LaNiAl (P21/c)
functional: vdW-DF-C09
density of states within about 0.4 eV of the Fermi energy: 0.603 states/eV per atom

PdV2 (Fd-3m, cubic), Co replacing Pd, 1/8 substitution
functional: GAM
density of states within about 0.4 eV of the Fermi energy: 1.060 states/eV per atom
spin polarization near the Fermi level: -1.26 %
highest spin moment of any atom: 1.802 Bohr magnetons

Hf6ZrNbN8 (Cm), neutral Zr-on-Hf antisite (site 2 of 6), 48-atom cell
functional: r2SCAN
density of states within about 0.4 eV of the Fermi energy: 0.313 states/eV per atom

Sc6S5 (C2/m, monoclinic), neutral Sc vacancy (site 2 of 2), periodic cell with 33 atoms
functional: HSE06
density of states within about 0.4 eV of the Fermi energy: 0.374 states/eV per atom